DFT results

Formula	Symmetry	Functional	Remark	Calculated band gap, with any spin-orbit shift, less the depth of the self-trapped hole's level [eV]
monoclinic As3 Ga1 O9	No. 9	derived from HSE06, and from the study of self-trapping (r2SCAN, with the carrier's self-interaction removed), with any spin-orbit correction	-	2.43
monoclinic Cs1 F6 In2 K1	No. 7	derived from HSE06, and from the study of self-trapping (r2SCAN+rVV10, with the carrier's self-interaction removed), with any spin-orbit correction	-	1.56
K5(CN2)2(NH2)	Pccn	derived from HSE06, and from the study of self-trapping (r2SCAN+rVV10, with the carrier's self-interaction removed), with any spin-orbit correction	-	2.79
orthorhombic F12 In1 K2 Na1 Zn4	No. 44	derived from HSE06, and from the study of self-trapping (r2SCAN+rVV10, with the carrier's self-interaction removed), with any spin-orbit correction	-	1.52
orthorhombic K2 O4 Ti1	No. 60	derived from HSE06, and from the study of self-trapping (r2SCAN, with the carrier's self-interaction removed), with any spin-orbit correction	-	2.08
CaLaBiHfO6	R3	derived from HSE06, and from the study of self-trapping (r2SCAN, with the carrier's self-interaction removed), with any spin-orbit correction	-	2.08
triclinic Al1 Cl5 Cs2 Cu1 F1	No. 2	derived from HSE06, and from the study of self-trapping (r2SCAN, with the carrier's self-interaction removed), with any spin-orbit correction	-	2.33
orthorhombic C2 K2 O4	No. 55	derived from HSE06, and from the study of self-trapping (r2SCAN+rVV10, with the carrier's self-interaction removed), with any spin-orbit correction	-	1.24
tetragonal Al3 F11 H4 Rb6	No. 123	derived from HSE06, and from the study of self-trapping (r2SCAN, with the carrier's self-interaction removed), with any spin-orbit correction	-	1.53
triclinic Cu1 Li1 N16 Na14 O16 Si16	No. 1	derived from HSE06, and from the study of self-trapping (r2SCAN, with the carrier's self-interaction removed), with any spin-orbit correction	-	1.73
monoclinic Dy2 O4	No. 12	derived from HSE06, and from the study of self-trapping (r2SCAN, with the carrier's self-interaction removed), with any spin-orbit correction	4f levels left out	3.55
tetragonal Al2 Ba1 Se4	No. 82	derived from HSE06, and from the study of self-trapping (r2SCAN+rVV10, with the carrier's self-interaction removed), with any spin-orbit correction	-	2.69